DFT results

an O vacancy in amorphous InGaZnO4 of low density (5.24 g/cm³), 168-atom sample no. 4, Fermi level at the conduction band minimum, against ½O2 | hybrid DFT (HSE06) (remark: a learned potential made the glass; not checked against measurements) | defect formation energy at the lowest-energy site, q = +2 2.27 eV | defect formation energy at the lowest-energy site, q = 0 2.59 eV